DFT results

| compound | case | functional | remark | initial-state part of the Mg 2p shift (relative to Mg on B's site at charge -1) [eV] |
|---|---|---|---|---|
| h-BN | Mg–B complex (Mg$_{B}$–B$_{N}$), at the measured lattice, charge -1, atom: Mg with 3 N at 1.93 to 2.24 Å and 1 B at 2.31 Å, part of the defect | r²SCAN ΔSCF | such values missed their lab check, which had only other elements; the frozen core may make Mg's shifts 10 to 20% too large | 1.71 |